1. Ca3Zn3S4Te2 in P3m1, #156: TASK harmonic average of the effective mass of holes over crystal directions 0.803 m0
2. Mo3TiC4 in Cmmm, #65: HSE06 E_form -0.18 eV atom⁻¹
3. ScHf3Ta2 in P-62m, #189: LDA DOS near EF (about ±0.2 eV) 1.244 states/eV per atom
4. ZrWS4 in P-6m2, #187: rVV10 DOS near EF (about ±0.2 eV) 0.336 states/eV per atom, G_Hill 26.29 GPa, E_VRH 67.39 GPa, Poisson's ratio (Voigt–Reuss–Hill average) 0.282
5. Hg3STeSe in Cc, #9: PET-MAD-S 1.6 (machine-learned potential) transverse acoustic velocity vT in polycrystalline form 1.312 km s⁻¹, ΘD (elastic) 141.3 K
6. LaSc2NC2 in P-3m1, #164, cell parameters taken from LaSc2NO2: mBEEF DOS near EF (about ±0.2 eV) 0.947 states/eV per atom
7. MgInZr8Ag2 in I4/mmm: MACE-MPA-0 (machine-learned potential) min. optical phonon freq. at Γ (imag. as negative) 63.45 cm^-1
8. Mg3N2 in P63/mmc, #194, biaxial ε∥ = -2.25%, (0001) plane: HSE12 V/N 12.0 Å³/atom
9. MnMo3S8 in R-3m: rVV10 (remark: doubtful: the cell and its end members may not have kept one structure) formation energy referenced to the R-3m phases of MnS2 and MoS2 42.76 meV atom⁻¹
10. Ca3CdO4 in Pmmm, #47, (001) in-plane biaxial strain of -1.5%, no out-of-plane cell relaxation: DD-r²SCANH computed minimum direct band gap 5.598 eV
11. Au3P2 in P-4m2, #115: GGA-PBEsol (remark: without LO-TO splitting) maximum zone-center phonon frequency (no LO-TO splitting) 260 cm^-1
12. Ag2HgI4 in P-42m, #111: r²SCAN E_form -0.47 eV atom⁻¹
13. NiO in R-3m, -3% uniaxial strain along [1-100]: mBEEF largest local magnetic moment (spin contribution) 1.566 μ_B, elastic strain energy 7.349 meV atom⁻¹, uniaxial tensile stress (negative in compression) -7.094 GPa [experimental value: unstrained NiO (NaCl type, rhombohedrally distorted, R-3m): ordered moment = 1.8 μB (for Ni)]
14. In3AlN3Sb in Cm: HSE06 (remark: without LO-TO splitting) maximum zone-center phonon frequency (no LO-TO splitting) 630 cm^-1
15. Ga2BN2P in Imm2, #44, +2% strain applied along the [001] axis: GGA-PBEsol min. optical phonon freq. at Γ (imag. as negative) 164.4 cm^-1, mean κ_lat (T = 300 K) 71.45 W/(m K), average lattice thermal conductivity of the isotopically pure crystal at room temperature 76.00 W/(m K)
16. NbIr7 in Fm-3m: MACE-MPA-0 (machine-learned potential) V/N 14.8 Å³/atom